Simulation summary

| Formula | System | Method | Remark | Distortion energy of the surface on adsorption [eV] | Adsorbate distortion energy [eV] | Adsorbate-surface interaction energy relative to the deformed fragments [eV] | Nonlocal dispersion contribution to the adsorption energy [eV] | Zero-point energy change upon adsorption (ΔZPE) [eV] | Harmonic wavenumber of the highest-frequency adsorbate mode [cm⁻¹] |
|---|---|---|---|---|---|---|---|---|---|
| XeF2 adsorption on OH- and H-covered Ge(100)-2×1, one OH and one H per dimer, all OH on the same side of the row | molecularly adsorbed at 0.78 per nm² | r2SCAN+rVV10 | at best metastable, as a reacted form is lower in r2SCAN+rVV10 | 0.08 | 0.02 | -0.57 | -0.19 | 0.01 | 541 |